- Ag6InAu [Pmm2]: PBEsol volume per atom 17.2 Å³ per atom